Computed values

With PET-MAD-S 1.6 (machine-learned potential), we obtain for SrP2O6 (space group No. 12) a lowest optical phonon at the zone centre (negative if imaginary) of -293.1 cm⁻¹.